Computed values

Task: estimate the r2SCAN+D3(BJ) result for AsBi<sub>7</sub>S<sub>12</sub> in #6 (remark: doubtful: the cell and its end members may not have kept one structure).
Answer: energy of mixing from As2S3 and Bi2S3 in the Pnma structure 12.93 meV/atom